Simulation summary

formula & case & method & remark & result \\
\hline
amorphous GaZnO_x (Ga/Zn = 2/1) & Ga atom (neighbours O at 1.91, 1.92, 2.11 and 2.17 Å; H at 1.54 Å; nearest metal Ga at 2.83 Å; 1.54 Å from the defect) at an O vacancy holding one H (charge -1; as H on metal; the missing O was bonded to 3 Ga; nearest metals Ga at 1.4 Å, Ga at 1.6 Å, Ga at 2.2 Å, Ga at 3.4 Å and Zn at 3.4 Å) & LAK ΔSCF on r2SCAN geometries & not checked against measurements; a learned potential made the glass; metals trap two of the electrons, and in HSE06 such forms are almost never as stable as charge +1; without the cell's charged background, about 0.2 eV higher per unit of positive charge & core-level Ga 2p binding-energy shift (relative to its element's mean in the defect-free film) 0.08 eV \\
InGaZnO$_{4}$ in a low-density amorphous state at 4.75 g/cm³ & Ga atom (neighbours O at 1.84, 1.85, 1.86 and 1.95 Å; nearest metal Ga at 3.20 Å; 1.86 Å from the defect) at an O vacancy (charge +2; the missing O was bonded to 1 In and 2 Ga; nearest metals Ga at 1.9 Å, Ga at 2.0 Å, In at 2.4 Å, Ga at 3.3 Å and Ga at 3.5 Å) & r2SCAN ΔSCF & not checked against measurements; a learned potential made the glass; without the cell's charged background, about 0.2 eV higher per unit of positive charge & core-level Ga 2p binding-energy shift (relative to its element's mean in the defect-free film) 0.48 eV \\
SiO$_{2}$/GaN (polar faces) & Ga atom (bonded to 4 N at 1.92 to 1.99 Å; 1.3 Å into the GaN from the interface at the N face (000-1) of GaN) in a stack & HSE06 ΔSCF & atoms' shifts narrowly missed their lab check; one small model of the interface & core-level Ga 2p binding-energy shift (relative to the mean line inside the GaN) 0.21 eV \\
amorphous oxide with a metal composition of In:Ga:Zn = 3:1:2 & Ga atom (neighbours O at 1.83, 1.84, 1.88 and 1.96 Å; nearest metal Zn at 2.91 Å; 2.88 Å from the defect) at interstitial H (charge +1; as a hydroxyl; nearest metals In at 2.6 Å, In at 2.7 Å, Ga at 2.9 Å, In at 3.0 Å and Ga at 3.1 Å) & r2SCAN ΔSCF & not checked against measurements; a learned potential made the glass; without the cell's charged background, about 0.2 eV higher per unit of positive charge & core-level Ga 2p binding-energy shift (relative to its element's mean in the defect-free film) 0.11 eV \\